crystal & symmetry & functional & heat of formation [eV atom⁻¹] \\
\hline
Ca2NiMoO6 & C2/m & r2SCAN+U & -2.47 \\